Crystal & System & Method & Mean length of the Te atom's bonds to the host (in the third atomic layer) [Å] & Mean length of the Te atom's bonds to the host (in the fifth atomic layer) [Å] & Mean length of the Te atom's bonds to the host (in the seventh atomic layer) [Å] & Mean length of the Te atom's bonds to the host (in the ninth atomic layer) [Å] \\
\hline
H-covered GaP(001)-2×2 & neutral Te atom on P's site, one H on each dimer, 1.18 nm² cell & r2SCAN+rVV10 & 2.71 & 2.66 & 2.67 & 2.65 \\